Calculated properties

Bi adatom on suspended single-layer 1H-MoS2 with a single Re_Mo substitution, at the saddle point for penetration through the sheet by r²SCAN+rVV10 → shortest Bi-Mo distance 2.94 Å, distortion energy of the sheet 8.56 eV